Computed values

[optB88-vdW] ZrTiSi4 (space group F222): mean density of states in a window of roughly ±0.2 eV centred on EF = 0.367 states/eV per atom
[DFT (r2SCAN)] RbAuTe2 (space group P63/mmc): mean density of states in a window of roughly ±0.2 eV centred on EF = 1.040 states/eV per atom
[LAK] IrPt (space group R-3m): mean density of states in a window of roughly ±0.2 eV centred on EF = 1.292 states/eV per atom, average band velocity magnitude at EF = 4.889 10⁵ m/s
[DFT (PBE)] fluorite-type scandium dihydride: mean density of states in a window of roughly ±0.2 eV centred on EF = 0.241 states/eV per atom, average band velocity magnitude at EF = 5.495 10⁵ m/s
[DFT (PBE)] Pb5GeSi2 (space group Cm), on the lattice of Sn5GeSi2: mean density of states in a window of roughly ±0.2 eV centred on EF = 0.161 states/eV per atom
[DFT (PBEsol)] Co₂Ag₃Cu (space group P2/m), strained +2.25% in shear between [100] and [010]: mean density of states in a window of roughly ±0.2 eV centred on EF = 0.919 states/eV per atom, spin polarisation near the Fermi level = -67.37 %, maximum atom-resolved spin moment = 1.721 Bohr magnetons, strain energy per atom = 1.226 meV/atom, τ = 1.232 GPa
[DFT (LDA)] SnTiS₂Te₂ (space group Pm): mean density of states in a window of roughly ±0.2 eV centred on EF = 0.343 states/eV per atom
[DFT (PBE)] Ag₂Sn₃ (space group P-3m1), uniaxial strain ∥ [11-20]: -1%: mean density of states in a window of roughly ±0.2 eV centred on EF = 0.446 states/eV per atom, uniaxial stress (+ tensile, − compressive) = -0.329 GPa
[optB88-vdW] HfTeSe (space group P3m1), at the lattice parameters of PdTeSe: mean density of states in a window of roughly ±0.2 eV centred on EF = 0.156 states/eV per atom, average band velocity magnitude at EF = 4.614 10⁵ m/s
[DFT (LDA)] MnMg2In (space group Fm-3m): mean density of states in a window of roughly ±0.2 eV centred on EF = 0.537 states/eV per atom, average band velocity magnitude at EF = 6.146 10⁵ m/s, spin polarisation near the Fermi level = -40.73 %, maximum atom-resolved spin moment = 4.123 Bohr magnetons
[DFT (r2SCAN)] WC-type niobium mononitride: mean density of states in a window of roughly ±0.2 eV centred on EF = 0.087 states/eV per atom
[DFT (PBE)] V₆GeSi (space group Pm-3), uniaxial strain ∥ [001]: -1%: mean density of states in a window of roughly ±0.2 eV centred on EF = 1.402 states/eV per atom, strain energy per atom = 0.655 meV/atom, uniaxial stress (+ tensile, − compressive) = -1.935 GPa
[RPBE] merenskyite (palladium ditelluride), biaxially strained by +2.4% in the (0001) plane: mean density of states in a window of roughly ±0.2 eV centred on EF = 0.499 states/eV per atom, average band velocity magnitude at EF = 5.984 10⁵ m/s, strain energy per atom = 9.485 meV/atom, average in-plane stress (tensile positive) = 2.369 GPa
[DFT (r2SCAN)] B2 MgSc, uniaxial strain ∥ [110]: -2%: mean density of states in a window of roughly ±0.2 eV centred on EF = 1.080 states/eV per atom, average band velocity magnitude at EF = 3.467 10⁵ m/s, strain energy per atom = 2.092 meV/atom, uniaxial stress (+ tensile, − compressive) = -1.426 GPa
[DFT (r2SCAN)] CsInCl₃ (space group P6₃/mmc): mean density of states in a window of roughly ±0.2 eV centred on EF = 0.817 states/eV per atom
[DFT (PBE)] Pb₂Si₃Ge₅ (space group R3m): mean density of states in a window of roughly ±0.2 eV centred on EF = 0.142 states/eV per atom